Within r2SCAN+rVV10, the P4mm polymorph of BaTiO3 in the bulk (stress-free) (remark: not checked against measurements) is found to have an edge a of its 5-atom cell of 3.965 Å, an edge b of its 5-atom cell of 3.965 Å and an edge c of its 5-atom cell of 4.061 Å.